According to r²SCAN+rVV10, ferroelectric ZrO2 (space group Pca2_1) doped with aluminum at 12.5% of the cation sites in clusters of neighboring atoms and compensated by vacancies at 3.12% of the oxygen sites (stress-free, Zr28Al4O62 cell) has a volume per cation site of 33.15 Å³ and a mean polar displacement of the anions from their fluorite sites of 0.222 Å.

At the r²SCAN+rVV10 level, Y-doped wurtzite Al0.67Sc0.33N with Y on 16.7% of cation sites ((0001) film at +3% biaxial strain, one quasi-random Al24Sc16Y8N48 cell, lowest unconstrained path found for polarization reversal in 48 formula units) shows a volume per cation site (at the transition state) of 25.26 Å³, a c/a ratio (at the transition state) of 1.353 and a calculated band gap (at the transition state) of 2.04 eV.

At the r²SCAN+rVV10 level, aluminum-doped wurtzite ZnO (4.17% of the cation sites) with 2.08% compensating cation vacancies (stress-free, one quasi-random Zn45Al2O48 cell) shows a volume per cation site of 23.22 Å³, a c/a ratio of 1.610 and a mean internal parameter u of 0.3803.

At the r²SCAN+rVV10 level, the polar Pca2₁ phase of ZrO2 with 6.25 cat.% Ga and compensating vacancies on 1.56% of O sites ((001) film at +2% biaxial strain, one quasi-random Zr30Ga2O63 cell, lowest unconstrained path found for polarization reversal in 32 formula units) shows a volume per cation site (at the transition state) of 34.73 Å³ and a calculated band gap (at the transition state) of 4.04 eV.

According to r²SCAN+rVV10, wurtzite ZnS (stress-free, lowest unconstrained path found for polarization reversal in 48 formula units) has a volume per cation site (at the transition state) of 39.69 Å³, a c/a ratio (at the transition state) of 1.642 and a calculated band gap (at the transition state) of 2.79 eV.

According to r²SCAN+rVV10, Pca2₁ HfO2 with 6.25% Ti on the cation sites ((001) film at 0% biaxial strain, one quasi-random Hf30Ti2O64 cell, lowest unconstrained path found for polarization reversal in 32 formula units) has a volume per cation site (at the transition state) of 32.89 Å³ and a calculated band gap (at the transition state) of 3.40 eV.

At the r²SCAN+rVV10 level, the polar Pca2₁ phase of Hf0.5Zr0.5O2 with 6.25 cat.% Ca and compensating vacancies on 3.12% of O sites ((111) film at 0% biaxial strain, one quasi-random Hf15Zr15Ca2O62 cell, lowest unconstrained path found for polarization reversal in 32 formula units) shows a volume per cation site (at the transition state) of 33.67 Å³ and a calculated band gap (at the transition state) of 4.00 eV.

At the r²SCAN+rVV10 level, antipolar orthorhombic Pbca HfO2 with a magnesium cation fraction of 6.25% and a compensating oxygen-vacancy concentration of 3.12% of O sites (clamped to the polar phase's (111) plane at +2% biaxial strain, in its own lowest orientation, one quasi-random Hf30Mg2O62 cell) shows a volume per cation site of 33.77 Å³ and a mean in-plane stress (positive if tensile) of 7.5 GPa.

According to r²SCAN+rVV10, wurtzite-type Al0.67Sc0.33N with zinc substituted on 8.33% and titanium on 8.33% of the cation sites (stress-free, one quasi-random Al24Sc16Ti4Zn4N48 cell, lowest unconstrained path found for polarization reversal in 48 formula units) has a volume per cation site (at the transition state) of 22.46 Å³, a c/a ratio (at the transition state) of 1.272 and a calculated band gap (at the transition state) of 1.00 eV.

At the r²SCAN+rVV10 level, polar orthorhombic (Pca21) ZrO2 with N on 3.12% of the anion sites and compensating vacancies on 1.56% of the O sites ((001) film at +2% biaxial strain, Zr32O61N2 cell, lowest unconstrained path found for polarization reversal in 32 formula units) shows a volume per cation site (at the transition state) of 35.20 Å³ and a calculated band gap (at the transition state) of 3.64 eV.

According to r²SCAN+rVV10, non-polar orthorhombic (Pbcn) HfO2 with Se on 3.12% of the anion sites (stress-free, Hf32O62Se2 cell) has a volume per cation site of 37.14 Å³.

According to r²SCAN+rVV10, polar orthorhombic (Pca21) HfO2 with N on 3.12% of the anion sites and compensating vacancies on 1.56% of the O sites ((111) film at 0% biaxial strain, Hf32O61N2 cell, uniform polarization reversal with the polar and spacer layers swapping roles) (remark: another path to the same state is lower) has a volume per cation site (at the transition state) of 34.67 Å³ and a calculated band gap (at the transition state) of 3.70 eV.

According to r²SCAN+rVV10, Sr-doped polar orthorhombic (Pca2_1) ZrO2 with Sr on 3.12% of cation sites, compensating vacancies on 1.56% and uncompensated vacancies on 3.12% of the O sites (stress-free, one quasi-random Zr31SrO61 cell) has a volume per cation site of 34.03 Å³ and a mean polar displacement of the anions from their fluorite sites of 0.281 Å.

According to r²SCAN+rVV10, the polar Pca2₁ phase of Hf0.5Zr0.5O2 with 6.25 cat.% Er and compensating vacancies on 1.56% of O sites ((111) film at +2% biaxial strain, one quasi-random Hf15Zr15Er2O63 cell, uniform polarization reversal with oxygen crossing the cation planes, through Pbcm) (remark: 4f levels left out) has a volume per cation site (at the transition state) of 34.05 Å³ and a calculated band gap (at the transition state) of 3.88 eV.

At the r²SCAN+rVV10 level, polar orthorhombic (Pca21) Hf0.5Zr0.5O2 with N on 3.12% of the anion sites and compensating vacancies on 1.56% of the O sites ((111) film at 0% biaxial strain, one quasi-random Hf16Zr16O61N2 cell, lowest unconstrained path found for polarization reversal in 32 formula units) shows a volume per cation site (at the transition state) of 33.70 Å³ and a calculated band gap (at the transition state) of 3.91 eV.

According to r²SCAN+rVV10, orthorhombic antipolar ZrO2 (space group No. 61, Pbca) containing cerium on 12.5% of its cation sites (clamped to the polar phase's (001) plane at -2% biaxial strain, in its own lowest orientation, one quasi-random Zr28Ce4O64 cell) has a volume per cation site of 34.57 Å³ and a mean in-plane stress (positive if tensile) of -0.3 GPa.

According to r²SCAN+rVV10, planar-constrained hexagonal h-ZnO with 16.7% of the cations replaced by Li and 16.7% by In (stress-free, one quasi-random Zn32Li8In8O48 cell) has a volume per cation site of 23.20 Å³ and a c/a ratio of 1.285.

According to r²SCAN+rVV10, Pca2₁ Hf0.75Zr0.25O2 with 6.25% Si on the cation sites (stress-free, one quasi-random Hf23Zr7Si2O64 cell, uniform polarization reversal with oxygen crossing the cation planes, through Pbcm) has a volume per cation site (at the transition state) of 32.59 Å³ and a calculated band gap (at the transition state) of 4.60 eV.

According to r²SCAN+rVV10, wurtzite-type AlN with beryllium substituted on 4.17% and tin on 4.17% of the cation sites (stress-free, one quasi-random Al44Be2Sn2N48 cell, uniform polarization reversal through the layered hexagonal structure) has a volume per cation site (at the transition state) of 19.69 Å³, a c/a ratio (at the transition state) of 1.287 and a calculated band gap (at the transition state) of 3.29 eV.

According to r²SCAN+rVV10, polar orthorhombic (Pca21) Hf0.5Zr0.5O2 with Zn on 3.12% of the cation sites and compensating vacancies on 1.56% of the O sites ((111) film at +2% biaxial strain, one quasi-random Zr16Hf15ZnO63 cell, uniform polarization reversal with oxygen crossing the cation planes, through Pbcm) has a volume per cation site (at the transition state) of 33.75 Å³ and a calculated band gap (at the transition state) of 3.84 eV.

According to r²SCAN+rVV10, GaN:Gd (33.3 cat%), layered hexagonal structure with the layers fixed flat (clamped to the wurtzite phase's (0001) plane at -1% biaxial strain, one quasi-random Ga32Gd16N48 cell) has a volume per cation site of 27.33 Å³, a c/a ratio of 1.649 and a mean in-plane stress (positive if tensile) of -10.6 GPa.

At the r²SCAN+rVV10 level, the polar Pca2₁ phase of ZrO2 with 6.25 cat.% Sr and 12.5 cat.% Nb (stress-free, one quasi-random Zr26Nb4Sr2O64 cell, uniform polarization reversal with the polar and spacer layers swapping roles) shows a volume per cation site (at the transition state) of 34.48 Å³ and a calculated band gap (at the transition state) of 3.44 eV.

According to r²SCAN+rVV10, the polar Pca2₁ phase of Hf0.5Zr0.5O2 with 6.25 cat.% Ba and compensating vacancies on 3.12% of O sites (clamped to the polar phase's (001) plane at 0% biaxial strain, in its own lowest orientation, one quasi-random Hf15Zr15Ba2O62 cell) has a volume per cation site of 34.15 Å³ and a mean in-plane stress (positive if tensile) of 0.0 GPa.

At the r²SCAN+rVV10 level, polar orthorhombic Hf0.5Zr0.5O2 (space group Pca2₁) (clamped to the polar phase's (011) plane at 0% biaxial strain, in its own lowest orientation, one quasi-random Hf16Zr16O64 cell) shows a volume per cation site of 33.51 Å³ and a mean in-plane stress (positive if tensile) of 0.1 GPa.

According to r²SCAN+rVV10, rock salt-type ZnO:Li,Al (4.17% Li, 4.17% Al, relative to all cations) (stress-free, one quasi-random Zn44Li2Al2O48 cell) has a volume per cation site of 19.03 Å³.

According to r²SCAN+rVV10, polar orthorhombic (Pca21) HfO2 with Al on 6.25% of the cation sites and H on 3.12% of the anion sites (stress-free, one quasi-random Hf30Al2O62H2 cell) has a volume per cation site of 32.67 Å³ and a mean polar displacement of the anions from their fluorite sites of 0.260 Å.

According to r²SCAN+rVV10, wurtzite-type GaN with zinc substituted on 8.33% and hafnium on 8.33% of the cation sites ((0001) film at 0% biaxial strain, one quasi-random Ga40Zn4Hf4N48 cell, lowest unconstrained path found for polarization reversal in 48 formula units) has a volume per cation site (at the transition state) of 23.69 Å³, a c/a ratio (at the transition state) of 1.639 and a calculated band gap (at the transition state) of 1.91 eV.

According to r²SCAN+rVV10, In-doped rocksalt Zn0.67Mg0.33O with In on 8.33% of cation sites and charge-compensating cation vacancies on 4.17% (stress-free, one quasi-random Zn26Mg16In4O48 cell) has a volume per cation site of 19.43 Å³.

According to r²SCAN+rVV10, HfO2:Lu (6.25 cat%) in the monoclinic P21/c phase with compensating V_O on 1.56% of sites (clamped to the polar phase's (001) plane at +2% biaxial strain, in its own lowest orientation, one quasi-random Hf30Lu2O63 cell) has a volume per cation site of 34.65 Å³ and a mean in-plane stress (positive if tensile) of -0.1 GPa.

At the r²SCAN+rVV10 level, layered hexagonal (held flat) Al0.75Sc0.25N with O on 6.25% of the anion sites and compensating vacancies on 2.08% of the cation sites (clamped to the wurtzite phase's (0001) plane at +3% biaxial strain, one quasi-random Al35Sc12N45O3 cell) shows a volume per cation site of 20.63 Å³, a c/a ratio of 1.304 and a mean in-plane stress (positive if tensile) of -10.1 GPa.

According to r²SCAN+rVV10, the polar Pca2₁ phase of Hf0.5Zr0.5O2 with 3.12 cat.% Sr and compensating vacancies on 1.56% of O sites ((001) film at -2% biaxial strain, one quasi-random Zr16Hf15SrO63 cell, uniform polarization reversal with the polar and spacer layers swapping roles) has a volume per cation site (at the transition state) of 32.88 Å³ and a calculated band gap (at the transition state) of 4.26 eV.

According to r²SCAN+rVV10, zinc blende AlN with Hf on 2.08% of the cation sites and C on 2.08% of the anion sites (stress-free, one quasi-random Al47HfCN47 cell) has a volume per cation site of 21.03 Å³.